Computed values

Fe5Co3Pt2 (P4/mmm), (110) surface, 7.7 Å film by HISS → computed electronic band gap 0.00 eV
scandium hafnium nitride ScHfN (P3m1, No. 156), neutral Hf-site vacancy, pure-element reservoirs, 27-atom supercell by vdW-DF-cx (remark: doubtful: it includes the strain energy of another functional's geometry) → E<sub>form</sub> 3.64 eV
hafnium tin sulfide HfSn<sub>2</sub>S<sub>6</sub> (C2/m, No. 12), two-dimensional (2D) nanosheet, layer count 2 by r2SCAN+D3(BJ) → ionisation energy 6.93 eV
calcium indium iridium germanide CaIn<sub>2</sub>Ir<sub>4</sub>Ge<sub>4</sub> (I-42m, No. 121), (001) surface, film 13.1 angstroms in thickness by vdW-DF3-opt1 → vacuum work function 5.03 eV
intermetallic ZrAuZn<sub>2</sub> (Fm-3m, No. 225), (110) surface, film 6.7 angstroms in thickness by r2SCAN → E<sub>surf</sub> 1.30 J m⁻²
Ni2PTe2 (P63/mmc), Al substituting for Ni, 1 in 12 by rVV10 (remark: doubtful) → substitution energy -0.21 eV
intermetallic CeNiGa<sub>6</sub> (P4/mmm, No. 123), neutral Ce-site vacancy, pure-element reservoirs, 32-atom supercell by r2SCAN (remark: doubtful: it includes the strain energy of another functional's geometry) → E<sub>form</sub> 3.22 eV
Ta2NbWC4 (P4mm), (110) surface, 11.1 Å film by PBEsol → vacuum work function 3.93 eV
intermetallic Ti<sub>4</sub>Al<sub>3</sub>, (0001)-oriented slab, around 11 angstroms thick, outermost aluminum swapped out for silicon by r2SCAN (remark: doubtful: the cells may be in different spin or electronic states, so their differences needn't come from the stated change) → density of states within about 0.2 eV of the Fermi energy 0.658 states/eV per atom
intermetallic Ag<sub>2</sub>Al (P2<sub>1</sub>/m, No. 11), (010) surface, film 8.9 angstroms in thickness by HISS → computed electronic band gap 0.00 eV
LaZrSi (P4/nmm) by SCAN+rVV10 → density of states within about 0.4 eV of the Fermi energy 1.102 states/eV per atom
Mo3Sb (Pm-3n) by r2SCAN → atomic volume 16.5 Å^3/atom
magnesium indium gallium oxide MgIn<sub>3</sub>Ga<sub>2</sub>O<sub>8</sub> (Imm2, No. 44) by HSE06 → density of states within about 0.4 eV of the Fermi energy 0.082 states/eV per atom
rhodium indium selenide Rh<sub>4</sub>InSe<sub>8</sub> (F-43m, No. 216), (001) surface, film 5.3 angstroms in thickness by HSE06 → computed electronic band gap 0.00 eV
silver aluminum gallium sulfide Ag<sub>3</sub>AlGa<sub>2</sub>S<sub>6</sub> (P31m, No. 157) by HSE06 → incompressibility 79 GPa
Ir2SnPb7 (Cm) by r2SCAN → density of states within about 0.4 eV of the Fermi energy 0.446 states/eV per atom, alloy formation enthalpy from the P4/nbm parent compounds IrSn<sub>4</sub> and IrPb<sub>4</sub> 3.121 meV/atom